{"formula": "bilayer of ZrSSe (Se-Zr-S from the bottom) on ZrSSe (S-Zr-Se from the bottom) in AbC AbC stacking", "case": "stacking listed bottom to top, anions in uppercase", "xc": "rev-vdW-DF2", "remark": "not checked against measurements", "rigid-layer shear mode frequency [cm-1]": 21.0, "rigid-layer breathing mode frequency [cm-1]": 37.0}